Computed values

Ag9C3Ti4 [P-3m1, trigonal] | r²SCAN | ρ_calc 8.29 g/cm³ | energy above the lowest-energy combination of other phases 35 meV per atom | cohesive energy 4.59 eV per atom | total density of states (TDOS) at E_F 0.29 per eV per atom
CaMg [Pm-3m, cubic] | GGA-PBEsol | ρ_calc 1.77 g/cm³ | total density of states (TDOS) at E_F 0.86 per eV per atom
B6MgSc4 [Cmmm, orthorhombic] | r²SCAN | ρ_calc 3.30 g/cm³ | energy above the lowest-energy combination of other phases 42 meV per atom | cohesive energy 5.70 eV per atom | total density of states (TDOS) at E_F 0.40 per eV per atom
InS [C2/m, monoclinic] | r²SCAN | ρ_calc 4.89 g/cm³ | energy above the lowest-energy combination of other phases 16 meV per atom | cohesive energy 3.37 eV per atom [expt.: InS (Pnnm): density 5.18 g/cm³]
Ni2Pd3 [P4/nmm, tetragonal] | r²SCAN | ρ_calc 10.89 g/cm³ | energy above the lowest-energy combination of other phases 11 meV per atom | cohesive energy 4.33 eV per atom | total density of states (TDOS) at E_F 0.76 per eV per atom
CoFe2Rh [Fm-3m, cubic] | r²SCAN | ρ_calc 9.06 g/cm³ | energy above the lowest-energy combination of other phases 33 meV per atom | cohesive energy 5.07 eV per atom | total density of states (TDOS) at E_F 0.63 per eV per atom
Be3O6Te [R-3, rhombohedral] | r²SCAN | ρ_calc 3.77 g/cm³ | energy above the lowest-energy combination of other phases 258 meV per atom | cohesive energy 5.03 eV per atom
BiGe3O8 [Immm, orthorhombic] | r²SCAN | ρ_calc 7.09 g/cm³ | energy above the lowest-energy combination of other phases 198 meV per atom | cohesive energy 4.48 eV per atom | total density of states (TDOS) at E_F 0.18 per eV per atom
Cr4Ti5SiO18 [P-1] | r2SCAN+U | ρ_calc 4.53 g/cm³
CaO6Pt3 [C2/m, monoclinic] | r²SCAN | ρ_calc 8.31 g/cm³ | energy above the lowest-energy combination of other phases 253 meV per atom | cohesive energy 4.61 eV per atom
ordered GaTa0.5Nb1.5O6 [Cmm2, orthorhombic] | r²SCAN | ρ_calc 6.55 g/cm³ | cohesive energy 6.39 eV per atom
MnO12V5 [C2, monoclinic] | r2SCANh | ρ_calc 4.81 g/cm³ | energy above the lowest-energy combination of other phases 23 meV per atom
Al3W [P63/mmc, hexagonal] | r²SCAN | ρ_calc 7.34 g/cm³ | energy above the lowest-energy combination of other phases 214 meV per atom | cohesive energy 4.67 eV per atom | total density of states (TDOS) at E_F 0.69 per eV per atom
CaLa2O4 [I-42d] | r²SCAN | ρ_calc 6.13 g/cm³ | cohesive energy 6.50 eV per atom
In2S4Sc [Cmmm, orthorhombic] | r2SCAN+rVV10 | ρ_calc 4.31 g/cm³ | energy above the lowest-energy combination of other phases 69 meV per atom | cohesive energy 4.32 eV per atom | total density of states (TDOS) at E_F 0.13 per eV per atom
BeLiSb [R3m, rhombohedral] | r2SCAN+rVV10 | ρ_calc 4.54 g/cm³ | energy above the lowest-energy combination of other phases -8 meV per atom | cohesive energy 3.10 eV per atom
TaW3N [P4/nmm] | r²SCAN | ρ_calc 17.94 g/cm³ | energy above the lowest-energy combination of other phases 55 meV per atom | cohesive energy 7.82 eV per atom | total density of states (TDOS) at E_F 0.20 per eV per atom
Tl3TaSe2 [R3m] | r2SCAN+rVV10 | ρ_calc 10.23 g/cm³ | energy above the lowest-energy combination of other phases 39 meV per atom | cohesive energy 3.95 eV per atom | total density of states (TDOS) at E_F 0.35 per eV per atom
Li7Si2 [P-3m1, trigonal] | r²SCAN | ρ_calc 1.31 g/cm³ | energy above the lowest-energy combination of other phases 19 meV per atom | cohesive energy 2.50 eV per atom | total density of states (TDOS) at E_F 0.24 per eV per atom [expt.: Li7Si2 (Pbam): density 1.292 g/cm³]
O2SnSr [Pc, monoclinic] | r²SCAN | ρ_calc 5.69 g/cm³ | cohesive energy 4.88 eV per atom
Sr2La3Sb3O14 [R-3m], no spin | r²SCAN | ρ_calc 6.16 g/cm³ | cohesive energy 5.57 eV per atom
AsSbSeTe2 [R3m, rhombohedral] | r2SCAN+rVV10 | ρ_calc 6.12 g/cm³ | energy above the lowest-energy combination of other phases 13 meV per atom | cohesive energy 2.82 eV per atom
CuO7Pt2V [P-1, triclinic] | r2SCAN+U | ρ_calc 8.73 g/cm³ | energy above the lowest-energy combination of other phases 61 meV per atom
Cs2PbGe [I41cd] | r²SCAN | ρ_calc 5.11 g/cm³ | energy above the lowest-energy combination of other phases 44 meV per atom | cohesive energy 2.33 eV per atom